Computed values

* ZnTiN2 (space group I-42d, #122): MS1 hole conductivity effective mass (directional harmonic mean) 0.962 m0
* V3Nb3Ge2Si (space group P-62m, #189), pressure: 5 GPa: r²SCAN magnetization M 0.4 μB per atom
* Mo2WSi3C6 (space group P3m1, #156): LAK DOS within ~0.4 eV of EF 0.391 states/eV per atom
* GeSSe (space group Ima2, #46), in the SiSSe lattice: r²SCAN+rVV10 CBM effective mass 0.54 m0
* Y2CoAuO6 (space group R-3, #148): HSE magnetization M 0.2 μB per atom
* MoPt3 (space group Pm-3m, #221): DFT-LDA magnetization M 0.0 μB per atom
* MnCo2B4 (space group Immm, #71): MACE-MPA-0 (machine-learned potential) softest optical mode frequency at q = 0 (negative if unstable) 154.5 cm^-1
* bcc Ar: HSEsol computed VBM–CBM gap 10.1 eV; vs experiment: Ar (solid, Fm-3m): band gap 14.3 eV (solid, not at room temperature)
* Al5P2As2Sb (space group R3m): PET-OMAD-S (machine-learned potential) softest optical mode frequency at q = 0 (negative if unstable) 43.28 cm^-1
* eta-AuSn4 (space group Ccce, #68), +1.8% shear deformation between [001] and [100]: vdW-DF3-opt2 DOS within ~0.2 eV of EF 0.453 states/eV per atom
* Nb3TiC2Sn2 (space group P3m1, #156): PBEsol+SOC DOS within ~0.2 eV of EF 0.497 states/eV per atom
* 4Hb-TaS2 (space group P6_3/mmc, #194), ε_biax = +0.5% in the (0001) plane: r²SCAN+D3(BJ) ε⊥ (normal to the (0001) plane) -0.196 %
* K4ZnAsP (space group R3m, #160): r²SCAN (remark: doubtful) hole conductivity effective mass (directional harmonic mean) 2.435 m0
* Mo3Rh (space group Pm-3n, #223): HSE computed VBM–CBM gap 0.0 eV
* In4B2N4AsP (space group Cm): r²SCAN ΔEf -0.2 eV atom⁻¹
* WGaCl6 (space group F-43m, #216): vdW-DF3-opt1 DOS within ~0.2 eV of EF 0.859 states/eV per atom
* Ni2Fe2Co3 (space group R3m, #160): GGA-PBEsol ΔEf 0.0 eV atom⁻¹
* Sn2GePb (space group P-6m2), +1.6% biaxial strain in the (10-10) plane: r²SCAN cell parameter along the c axis 15.31 Å, crystallographic density Dx 6.280 g/cm^3, average nearest-neighbor distance 2.736 Å, smallest first-neighbour distance of lead 2.872 Å, distance from Pb to its farthest first-shell neighbor 3.020 Å, ε⊥ (normal to the (10-10) plane) -1.169 %
* Cl (space group Cmce, #64): r²SCAN+D3(BJ) computed direct band gap 2.720 eV
* CaPdBN (space group P4/nmm, #129), ε_biax = +3% in the (110) plane: r²SCAN (remark: doubtful) elastic strain energy 20.59 meV per atom
* In5Al3N4Sb4 (space group R3m, #160): GGA-PBEsol computed VBM–CBM gap 0.0 eV
* NiRh7Pd2 (space group C2), +1.6% biaxial strain in the (001) plane: GGA-PBEsol a 4.690 Å, cell length b 13.57 Å, cell parameter along the c axis 4.586 Å, crystallographic density Dx 11.99 g/cm^3, average nearest-neighbor distance 2.640 Å, smallest first-neighbour distance of nickel 2.637 Å
* TiZrBi (space group P4/nmm, #129), in the ScZrBi lattice: optB86b-vdW+U+SOC DOS within ~0.2 eV of EF 1.460 states/eV per atom
* In4Al3P4As3 (space group R3m, #160): HSE computed VBM–CBM gap 1.6 eV